[LAK on r²SCAN geometries] low-density a-InGaZnO₄ model with ρ = 5.53 g·cm⁻³, O atom (bonded to 4 Zn; to 5 Zn without the defect; 3.59 Å from the defect) at an O vacancy holding one H (charge +1; as H on metal; the missing O was bonded to 1 In, 2 Ga and 1 Zn; nearest metals Ga at 1.7 Å, In at 2.5 Å, Ga at 2.6 Å, Zn at 2.7 Å and Ga at 3.4 Å) (remark: such values missed their lab check; a learned potential made the glass): quadrupole coupling C_Q of ¹⁷O = 2.12 MHz